First-principles data

r2SCAN run on amorphous InGaZnO4 (a-InGaZnO4), Ga atom (bonded to 4 O at 1.81 to 1.90 Å) (the lower in coupling of 2 such), pristine structure from quench run 5 (remark: such values missed their lab check; a learned potential made the glass) finished: nuclear quadrupole coupling constant C_Q of ⁷¹Ga = -13.4 MHz, EFG asymmetry parameter η = 0.60
r²SCAN+rVV10 run on α-cristobalite SiO2(101) with 4.9 single Si-OH groups per nm², reaction O-H* + Cu(dmap)2 → O-Cu(dmap)* + Hdmap (first ligand exchange; dmap = 1-dimethylamino-2-propoxo), 1.63 nm² supercell (remark: this method missed its lab check on barriers) finished: barrier height referenced to the adsorbed state = 0.09 eV, transition-state energy relative to the separated reactants = -1.84 eV, reverse barrier from the adsorbed products = 0.02 eV, overall reaction barrier, maximum energy rise from any state to a subsequent state, including product desorption = 1.63 eV
r2SCAN run on Rh (space group Fm-3m), suspended (110)-oriented film, 1.35 nm in thickness,, 10-layer slab at 300 K, current in the [001] direction (remark: not checked against measurements; magnetic here, unlike the bulk, perhaps spuriously; functionals differ widely on its moments) finished: width-normalised ballistic conductance for a chemical potential shift of -0.2 eV = 23.7 G₀/nm, width-normalised ballistic conductance for a chemical potential shift of -0.1 eV = 21.8 G₀/nm, width-normalised ballistic conductance for a chemical potential shift of +0.1 eV = 19.8 G₀/nm, width-normalised ballistic conductance for a chemical potential shift of +0.2 eV = 19.9 G₀/nm
binary-encounter-Bethe (BEB) theory on Hartree-Fock orbitals with an ωB97M-V threshold run on gaseous Co(CO)(NO)(SMe2), name: carbonyl(dimethyl sulfide)(nitrosyl)cobalt (remark: not checked against measurements; its ionization threshold is unsure; Hartree-Fock's electronic state may differ from DFT's; spin-contaminated) finished: maximum total ionisation cross section by electron impact = 16.1 Å², energy of the electron-impact ionisation cross-section maximum = 90 eV
ωB97M-V//ωB97X-D3(BJ) run on gas-phase dissociation Si(O)MeCl → Si(O)Me + Cl (remark: not checked against measurements) finished: BDE at 0 K = 4.61 eV
LDA run on polar orthorhombic (Pca21) HfO2 with Zr on 75% of the cation sites, stress-free, one quasi-random Zr24Hf8O64 cell, lowest unconstrained path found for polarization reversal in 32 formula units (remark: not checked against measurements; its saddle is one of uniform reversal) finished: polarization switching barrier = 46.9 meV per formula unit
r²SCAN + SOC run on Hf6NiSb2 (hafnium nickel antimonide) (space group P-62m), DFT-r2SCAN optimised crystal structure finished: ballistic-limit conductance per cross-sectional area, current crossing the (0001) plane = 0.760 ×10¹⁵ S/m², ballistic-limit conductance per cross-sectional area, current crossing the (10-10) plane = 0.133 ×10¹⁵ S/m², ballistic-limit conductance per cross-sectional area, current crossing the (11-20) plane = 0.134 ×10¹⁵ S/m², ballistic-limit conductance per cross-sectional area, current crossing the (10-11) plane = 0.671 ×10¹⁵ S/m²
DLPNO-CCSD(T)/CBS//B3LYP-D4 plus ωB97M-V/SMD solvation run on silicon nitride wet-etch step in which aqueous H3O⁺ breaks the Si-N bond of the model cluster Si(NH2)(OH)2-NH2 by acid hydrolysis, 3 additional explicit water molecules, 1 M etchant, associative pathway, not the lowest path found (remark: this method missed its lab check; ωB97M-V's Si-N barriers are far below those from measured etch rates) finished: maximum Gibbs energy rise from the reactants or any minimum to a later transition state at 25 °C = 32.9 kJ/mol
LAK on r²SCAN geometries run on amorphous In2O3 (a-In2O3), O atom (bonded to 3 In; 3.05 Å from the defect) at interstitial H (charge -1; as a hydroxyl; nearest metals In at 2.7 Å, In at 2.8 Å, In at 2.9 Å, In at 3.0 Å and In at 3.1 Å) (remark: such values missed their lab check; a learned potential made the glass; it may ionize in a larger cell; metals trap two of the electrons, and in HSE06 such forms are almost never as stable as charge +1) finished: ¹⁷O quadrupolar coupling constant C_Q = 5.22 MHz
transition-state theory on optB88-vdW//r²SCAN+rVV10 run on amorphous Si3N4, surface groups: 4.3 NH2/nm² + 4.3 NH/nm², reaction RuO4 → RuO4* (in which the surface's Si-N bond parts) at a full inhibitor layer of trichloro(propyl)silane (bound by Si(nPr)Cl3 + H* → SiC3H7Cl2* + HCl; 2.6 per nm²), less one molecule per cell,, 10 Pa gas pressure, 1.16 nm² cell (remark: not checked against measurements; a structure isn't fully relaxed; from a constrained structure, not a true saddle; its edge-sharing tetrahedra may be unusually reactive; its electronic state is in doubt; one patch of a glass that a learned potential made; the final products' energy is unknown; the slab has a lower form; with estimated vibrations) finished: log10(r_net / s⁻¹) per site at 150 °C, competing reactions neglected = -35.7, log10(r_net / s⁻¹) per site at 250 °C, competing reactions neglected = -28.8, log10(r_net / s⁻¹) per site at 350 °C, competing reactions neglected = -24.0
PBE0-D3(BJ) run on gas-phase reaction SiMe3Br → SiMe3 + Br finished: d_reactant(Si-Br), leaving ligand = 2.248 Å, total bond order to the leaving ligand (Wiberg-Mayer analysis) = 0.88, compliance-based force constant of the bond that breaks = 203 N/m, net Bader charge on the leaving group in the reactant = -0.74 e, unrelaxed electronic dissociation energy = 431 kJ/mol
HSE06 run on wurtzite Al0.67Sc0.33N with In on 2.08% of the cation sites, stress-free, one quasi-random Al31Sc16InN48 cell finished: piezoelectrically stiffened longitudinal sound velocity along the c axis = 8.68 km/s
rev-vdW-DF2//r²SCAN+rVV10 run on bare W(110), HfCl4 adsorbed on a full inhibitor layer of benzotriazole (bound by benzotriazole → C6H5N3*; 2.0 per nm²), 1.48 nm² cell (remark: not checked against measurements) finished: molecular E_ads, negative for exothermic adsorption = -1.16 eV
PBE0-D3(BJ)//ωB97X-D3(BJ) run on Cl⁻ production by DEA to gas-phase GaCl(OH2) with Ga(OH2) as the neutral fragment (remark: not checked against measurements) finished: thermochemical threshold at 0 K = 1.30 eV
RPBE run on LiNbO3 (lithium niobium oxide) (space group R3c), structure type LiNbO3, compressive load ∥ [0001], other σij = 0 finished: compressive Cauchy stress at a compressive strain of 0.8% = 1.41 GPa, compressive Cauchy stress at a compressive strain of 2% = 3.50 GPa, compressive Cauchy stress at a compressive strain of 4% = 7.14 GPa, compressive Cauchy stress at a compressive strain of 6% = 10.9 GPa, compressive Cauchy stress at a compressive strain of 8% = 14.6 GPa, compressive Cauchy stress at a compressive strain of 10% = 18.5 GPa
ωB97M-V//ωB97X-D3(BJ) run on gas-phase reaction RuF3(OH)⁻ → RuF2(OH) + F⁻ (remark: not checked against measurements) finished: dissociation energy D_0 = 4.11 eV
r²SCAN+rVV10 on rescaled r²SCAN geometries run on Mo (space group Im-3m), interstitial Cl, most stable site, Cl taken from Cl2 gas (remark: not checked against measurements) finished: dissolution energy neglecting zero-point vibrations = 6.08 eV, solution energy with zero-point vibrational energy (ZPVE) evaluated at the r2SCAN level = 6.14 eV
ωB97M-V//ωB97X-D3(BJ) run on the gas-phase dissociation SiHMe(OEt)2 → SiH(OEt)2 + CH3 (remark: not checked against measurements) finished: BDE at 0 K = 4.12 eV
ωB97M-V//ωB97X-D3(BJ) run on gas-phase dissociation SbH2(NHMe)⁺ → SbH(NHMe) + H⁺ (remark: not checked against measurements) finished: dissociation energy D_0 = 8.05 eV
rev-vdW-DF2//r²SCAN+rVV10 run on Cu(111) slab, initially bare, with S surface coverage of 9.1 atoms per square nanometre, 0.66 nm² supercell (remark: a rebuilt layer, which a real surface needn't reach; r2SCAN+rVV10 missed its lab check on level shifts) finished: electron work function = 5.56 eV, Δφ vs. the unmodified surface = 0.50 eV
ωB97M-V/SMD//B3LYP-D4 with no outer waters run on aqueous [Zn(CN)(H2O)5]⁺, octahedral, singlet, ligand bound by 1 C; ligand, in any protonation state: cyanide finished: IAO net charge q(Zn) = 1.53 e, sum of IAO partial charges over the atoms of the CN ligand = -0.82 e, average H2O ligand charge (IAO) = 0.06 e, IAO partial charge of the most positively charged hydrogen atom = 0.432 e
B3LYP-D4/C-PCM run on SiH2(OH)–SiH2F in aqueous solution, starting species, no attack yet on the dash-marked bond finished: Si–Si(leaving group) distance = 2.351 Å
r2SCAN run on amorphous indium gallium zinc oxide with an atomic ratio of In:Ga:Zn = 1:1:4, O atom (neighbours Zn at 1.91 Å (which has 3 O), Zn at 1.96 Å (4 O), Zn at 1.98 Å (4 O), Zn at 2.02 Å (4 O); 2.9 Å from the defect) at an O vacancy (charge +2; the missing O was bonded to 1 In, 1 Ga and 1 Zn; nearest metals In at 2.2 Å, Zn at 2.3 Å, Ga at 2.8 Å, Zn at 3.1 Å and Zn at 3.4 Å) (remark: such values missed their lab check; a learned potential made the glass; the sign means little, as η is near 1) finished: ¹⁷O quadrupolar coupling constant C_Q = 1.15 MHz, EFG asymmetry parameter η = 0.98
r²SCAN with semicore states run on amorphous indium gallium zinc oxide with an atomic ratio of In:Ga:Zn = 2:1:2, O atom (bonded to 3 In and 1 Zn at 1.93 to 2.34 Å), pristine structure from quench run 4 (remark: such values missed their lab check; a learned potential made the glass) finished: ¹⁷O quadrupolar coupling constant C_Q = -1.32 MHz